Calculated properties

crystal, symmetry, system, functional, remark, result
Ca₂IrZn₃, P6₃/mmc, -, r2SCAN, -, absolute value of eQV_zz/h at the iridium nucleus 333 MHz; highest nuclear quadrupole resonance frequency of iridium 166 MHz
SrSnV₂O₈, C2/c, "molybdenum incorporated on the vanadium sublattice (Mo_{V}), under the most favorable growth conditions for the defect", r²SCAN with HSE06 band edges, -, defect formation enthalpy with the Fermi energy at midgap 0.24 eV
2H-tungsten diselenide, -, boron interstitial (Bᵢ), r²SCAN+rVV10 with HSE06 band edges, further charges may be stable, 0–0 transition energy for hole capture starting from charge state -1 0.81 eV; relaxation energy for hole capture in charge state -1 0.24 eV; average phonon energy for hole capture in charge state -1 55 meV; emission peak energy for radiative hole capture in charge state -1 0.57 eV; 300 K emission peak width (FWHM) for capture of a VBM hole by the -1 charge state 0.30 eV
Ag3AuO2, R-3m, 197Au Mössbauer spectrum, r2SCAN, -, Au quadrupole splitting -3.75 mm/s; main component V_zz of the EFG tensor at Au -35.4 ×10²¹ V/m²; EFG asymmetry parameter η at the Au site 0.00
KFeAuI₅, C2/c, -, r²SCAN + spin-orbit coupling, -, m_orb(Fe) for M ∥ [−0.45 0 1] 0.104 μ_B
Nb₃Ir₂Pd, P4/mmm, -, r2SCAN, -, main component V_zz of the EFG tensor at Ir 4.27 ×10²¹ V/m²; EFG asymmetry parameter η at the Ir site 0.00; absolute value of eQV_zz/h at the iridium nucleus 84.2 MHz; highest nuclear quadrupole resonance frequency of iridium 42.1 MHz
Hf₂TiS₆, C2/m, -, r²SCAN + spin-orbit coupling, "The undoped crystal's own electrons and holes change the coefficient by 10 μV/K or more up to 10¹⁸ per cm³ at 600 K and up to 10¹⁹ at 900 K, and the second set's often at heavier doping and lower temperature too. Those values hang on the gap, and on giving electrons and holes the same relaxation time. r2SCAN usually makes a gap too narrow. HSE06 gives these bands a gap of 1.28 eV", intrinsic electron or hole concentration at 300 K 1.2e+14 cm⁻³
Au₂GaAl₆, Immm, 197Au Mössbauer effect, r2SCAN, -, Au quadrupole splitting -0.19 mm/s; main component V_zz of the EFG tensor at Au -1.68 ×10²¹ V/m²; EFG asymmetry parameter η at the Au site 0.54
MnAg₂Au, I4/mmm, -, r²SCAN + spin-orbit coupling, -, MCA constant 0.33 MJ/m³; magnetic anisotropy energy (MAE) 0.14 meV per magnetic atom
EuHgGeSe₄, Ama2, -, r²SCAN+U, -, asymptotic Curie temperature -5.9 K
Fd-3m SrPd2(111) on Cmc21 Si2N2O(100), -, -, r²SCAN+rVV10, -, interfacial dipole -2.43 eV
Ba₆Ir₂Au, P3̄1m, 193Ir Mössbauer effect, r2SCAN, -, Ir quadrupole splitting -0.68 mm/s; main component V_zz of the EFG tensor at Ir -4.42 ×10²¹ V/m²; EFG asymmetry parameter η at the Ir site 0.00
Sr₅Ge₂Bi, I4/mcm, -, r2SCAN, -, formation energy from the elements -0.83 eV per atom
CuCoPtS4, Imma, -, GW (G0W0 from r²SCAN), -, calculated smallest direct gap 1.29 eV; calculated lowest direct energy gap with spin–orbit effects 1.30 eV
Cu2MgSiSeS3, Cm, -, r2SCAN, signs depend on the cell's orientation, Pockels coefficient r13 -0.23 pm/V; Pockels coefficient r23 0.21 pm/V
CaMgAu, I4/mmm, 197Au Mössbauer effect, r2SCAN, -, Au quadrupole splitting -0.50 mm/s; main component V_zz of the EFG tensor at Au -4.74 ×10²¹ V/m²; EFG asymmetry parameter η at the Au site 0.00
Cs₂Hg₂NiBr₈, C2/m, -, r²SCAN+U+rVV10, -, Ni-site μ_spin magnitude (incl. SOC) 1.65 μ_B
Mn₂Al, I4/mmm, -, r²SCAN + spin-orbit coupling, -, MCA constant 1.00 MJ/m³; magnetic anisotropy energy (MAE) 0.13 meV per magnetic atom
ordered Mg₀.₅Cd₀.₅SiAs₂, I4̄, -, HSE06 + spin-orbit coupling, -, intrinsic S_cc(900 K) -224 μV/K
Mg₂OSe, Pmmn, "fluorine incorporated on the oxygen sublattice (FO), under the most favorable growth conditions for the defect", r²SCAN with HSE06 band edges, -, defect formation enthalpy with the Fermi energy at midgap 0.05 eV
Cu₂SnS₃ (dicopper tin trisulfide), Cc, structure from HSE06 relaxation, G0W0 from HSE06, -, calculated electronic band gap 0.98 eV
CaAgO₂, Cmme, -, r2SCAN, -, real relative permittivity (n² − k²) at 633 nm -0.74
Ir₂ZnB₂, I4/mmm, electrons as charge carriers, HSE06 + spin-orbit coupling, -, (PF/τ)_max (300 K) 4.6 ×10¹⁰ W/(m K² s); (PF/τ)_max (600 K) 8.8 ×10¹⁰ W/(m K² s); (PF/τ)_max (900 K) 5.8 ×10¹⁰ W/(m K² s)
MgIrAs, P-62m, -, r2SCAN, -, absolute value of eQV_zz/h at the iridium nucleus 138 MHz; highest nuclear quadrupole resonance frequency of iridium 79.8 MHz